Simulation summary

When the etch step (*Si)SiF3 → *SiF + SiF2(g) (SiF2 leaving; once the site has reacted with 2 HF) on H-terminated Si(111) with one H per top-layer Si atom (surface unit cell of 1.15 nm²) is calculated with HSE06-D3(BJ)//r2SCAN+rVV10 with a CCSD(T) cluster correction (remark: r2SCAN+rVV10 missed its lab check on barriers), the activation barrier is 2.57 eV and the reverse barrier (from the adsorbed products) is 0.95 eV.
We ran LAK on r2SCAN geometries on a Ga atom (bonded to 4 O; to 6 O without the defect; 2.07 Å from the defect) at an O vacancy (charge 0; the missing O was bonded to 2 In and 2 Ga; nearest metals In at 2.0 Å, In at 2.0 Å, Ga at 2.1 Å, Ga at 2.5 Å and Ga at 3.1 Å) in amorphous In-Ga-O with In:Ga = 1:5 (remark: such values missed their lab check; a learned potential made the glass) and found that its quadrupole coupling C_Q of ⁷¹Ga is 29.2 MHz.
We ran PBE0-D3(BJ)//ωB97X-D3(BJ) on the gas-phase reaction CH3CH2OH + Si(OH)3(Si(OH)3) → SiH(OH)3 + Si(OH)3(OCH2CH3) (second reactant: a molecular model of an oxygen vacancy, which is an Si-Si bond; surface modeled: silica) (remark: not checked against measurements) and found that its activation enthalpy at 298 K (from separated reactants, singlet path) is 92.4 kJ/mol.
We ran r2SCAN ΔSCF on antisite indium on the zinc sublattice (InZn) in monoclinic ZnGaInO4 (space group P2/m) (Ga and Zn ordered in rows, charge +1, atom: In with 5 O at 2.05 to 2.25 Å, part of the defect) (remark: such values missed their lab check, which had only other elements) and found that its core-level In 3d binding-energy shift (relative to the mean over In's sites in the perfect crystal) is 0.68 eV, its initial-state part of the In 3d shift (relative to the mean over In's sites in the perfect crystal) is 0.69 eV and its final-state (screening) part of the In 3d shift (relative to the mean over In's sites in the perfect crystal) is -0.01 eV.